Calculated properties

Sc3Ga5O12(1 1 0) surface in Ia-3d by the study of adsorption in HSE06 (starting from r²SCAN's structures) → energy of fluorine adsorption with the Heyd–Scuseria–Ernzerhof (HSE06) functional -0.23 eV
Y2O2(O2) in C2/m, (11-1) surface by the study of adsorption in HSE06 (starting from r²SCAN's structures) → energy of fluorine adsorption with the Heyd–Scuseria–Ernzerhof (HSE06) functional 0.84 eV